| Compound | Case | Theory | Remark | ⁵⁹Co HFC principal value Aii of least magnitude [MHz] | Intermediate-magnitude principal value of the ⁵⁹Co hyperfine tensor [MHz] | ⁵⁹Co A-tensor principal component (largest in magnitude) [MHz] | Cobalt-59 Fermi contact coupling due to core polarisation [MHz] |
|---|---|---|---|---|---|---|---|
| sapphire (Al2O3) | Co at an interstitial site (Co(i)), charge +2, spin 3/2, about Ci symmetry, nucleus: Co with 6 O at 1.98 to 1.99 Å and 2 Al at 2.25 Å, part of the defect and with the most spin | HSE06 | transition-metal guests' couplings missed their lab check; the orbital term is left out, and may be large | -84.6 | -160 | -254 | -218 |